{"compound": "BAs", "space_group": "P63/mmc", "system": "sheet, 3 layers", "method": "rev-vdW-DF2", "energy of cleavage [J/m2]": 0.32}
{"compound": "BN", "space_group": "P-6m2", "system": "sheet, 4 layers", "method": "rev-vdW-DF2", "energy of cleavage [J/m2]": 0.39}
{"compound": "monoclinic ordered Sn0.5Ge0.5Se2", "space_group": "C2/m, monoclinic", "system": "freestanding sheet, 1 layer", "method": "PET-OMAD-S+D3(BJ) (machine-learned potential)", "energy of cleavage [J/m2]": 0.61}
{"compound": "monoclinic CaMg2I6", "space_group": "C2/m, monoclinic", "system": "freestanding sheet, 2 layers", "method": "PBE+D3(BJ)", "energy of cleavage [J/m2]": 0.21}